First-principles data

Compound  Symmetry  Case  Theory  Result
YAu2Ga2  I4/mmm, tetragonal  -  DFT-PBEsol  mean density of states in a window of roughly ±0.2 eV centred on EF 0.447 states/eV per atom; direction-averaged Drude plasma frequency 5.927 eV; ωp (basal plane) 6.456 eV; c-axis unscreened plasma energy 4.694 eV; ρ × λ (directional average) 11.35 10⁻¹⁶ Ω m²; basal-plane ρλ 9.678 10⁻¹⁶ Ω m²
full-Heusler ZrNi2Sn  -  -  DFT-r2SCAN  mean density of states in a window of roughly ±0.2 eV centred on EF 0.547 states/eV per atom; avg. Fermi velocity vF 3.865 10⁵ m/s; direction-averaged Drude plasma frequency 4.010 eV; ρ × λ (directional average) 13.67 10⁻¹⁶ Ω m²
Y2Ag2Te  P-6m2, hexagonal  in the unit cell of Y2Cu2Te  DFT-HSE06  mean density of states in a window of roughly ±0.2 eV centred on EF 0.470 states/eV per atom
CoCuAl  I4mm, tetragonal  -3.6% strain along [110], no Poisson relaxation  DFT (LDA)  mean density of states in a window of roughly ±0.2 eV centred on EF 0.497 states/eV per atom; avg. Fermi velocity vF 3.814 10⁵ m/s